Simulation summary

We ran SevenNet-0 (machine-learned potential) on Sc substituting for Mg in Ca2MgCu4 (I4/mcm) (1 in 4) and found that its substitution energy is -0.13 eV.
When Pt substituting for Zr in ZrO2 (Pca21) (1 in 16) is calculated with HSE, the substitution energy is 9.99 eV.
When the Ga_Sn defect in paolovite (Pd₂Sn) (1/8 substitution) is calculated with MS-B86bl (remark: doubtful: it includes the strain energy of another functional's geometry), the substitution energy is -0.24 eV.
We ran MACE-MPA-0+D3(BJ) (machine-learned potential) on Li substituting for Mg in MgHgTe2 (P3m1) (1 in 9) and found that its substitution energy is 0.19 eV.
When Na substituting for Sc in Sc2C (P-3m1) (1 in 18) is calculated with HSE, the substitution energy is 2.49 eV.
When the In_Al defect in Mg₄Pt₅Al (P4/mmm) (1/4 substitution) is calculated with r²SCAN, the substitution energy is 1.82 eV.
We ran DFT-LDA on the Si_Ge defect in NaGaGeS₄ (I4̄) (1/4 substitution) (remark: doubtful: it includes the strain energy of another functional's geometry) and found that its substitution energy is -1.06 eV.
When the Ga_Si defect in ordered LaNiGe₀.₅Si₀.₅ (P4mm) (1/4 substitution) is calculated with GGA-PBEsol, the substitution energy is 0.52 eV.
When the Re_Ru defect in Ba₃Ru₂NiO₉ (P3̄m1) (1/4 substitution) is calculated with HSE (remark: not the ground state; doubtful: it includes the strain energy of another functional's geometry), the substitution energy is -1.54 eV.
When the C_N defect (next to 3 Nb and 3 V) in Hf₂NbVN₄ (P3m1) (1/16 substitution) is calculated with GGA-PBEsol, the substitution energy is 1.31 eV.
We ran HSE on the Zn_Ni defect (next to 3 Ga, 1 La, 3 Ni and 3 Y) in LaYNi₄Ga₂ (P6̄m2) (1/16 substitution) and found that its substitution energy is 0.33 eV.
We ran rVV10 on the Cu_Ge defect (site 2 of 3) in ordered Sn₀.₂₅Ge₀.₇₅Te (Pm) (1/12 substitution) and found that its substitution energy is 0.65 eV.